{"compound": "amorphous SiLaPOx (Si:La:P = 50:39:11)", "method": "r²SCAN+rVV10", "remark": "a learned potential made the glass", "phonon heat capacity Cv(100 K) in the harmonic approximation [J g⁻¹ K⁻¹]": 0.208, "phonon heat capacity Cv(150 K) in the harmonic approximation [J g⁻¹ K⁻¹]": 0.300, "phonon heat capacity Cv(200 K) in the harmonic approximation [J g⁻¹ K⁻¹]": 0.371, "phonon heat capacity Cv(250 K) in the harmonic approximation [J g⁻¹ K⁻¹]": 0.428, "phonon heat capacity Cv(300 K) in the harmonic approximation [J g⁻¹ K⁻¹]": 0.474, "phonon heat capacity Cv(400 K) in the harmonic approximation [J g⁻¹ K⁻¹]": 0.541}
{"compound": "amorphous Zn74Ge26 oxide", "method": "r²SCAN+rVV10", "remark": "a learned potential made the glass", "phonon heat capacity Cv(500 K) in the harmonic approximation [J g⁻¹ K⁻¹]": 0.579, "phonon heat capacity Cv(600 K) in the harmonic approximation [J g⁻¹ K⁻¹]": 0.597}